Calculated properties

## rhombohedral Au$_2$Pb$_5$ (space group #166)
DFT (PBEsol) results
density of states within about 0.2 eV of the Fermi level: 0.522 states/eV per atom

## tetragonal ordered In$_{0.2}$Sc$_{0.8}$N (space group #87), +1.5% equibiaxial strain in (001), other strain components zero
DFT (PBEsol) results
mean electron effective mass: 0.58 electron masses

## trigonal Sc$_2$CuAl$_3$ (space group #156)
r2SCAN meta-GGA results
bulk modulus: 84 GPa

## rhombohedral HgInAsSe (space group #160)
HSE06 hybrid DFT results
computed smallest direct gap: 0.191 eV

## cubic CuCr$_4$AlSe$_8$ (space group #216), uniaxial strain ε = -1% along [110]
PET-OMat-S (machine-learned potential) results
volume: 20.7 Å³ per atom

## triclinic C$_{10}$H$_{24}$Cu$_2$N$_4$O$_8$ (space group #2), P = 2 GPa
SCAN+rVV10 results
remark: not the ground state; doubtful
mean electron effective mass: 4.76 electron masses

## tetragonal Co$_4$Ga$_3$Sn (space group #123)
PBEsol+DMFT results
largest lasting moment of a d shell in the paramagnet: 0.232 μB
largest instantaneous moment of a d shell: 1.373 μB
mass enhancement of the quasiparticles: 1.485

## trigonal Rb$_2$NaTa$_3$S$_9$ (space group #164)
r2SCAN meta-GGA results
computed band gap: 0.00 eV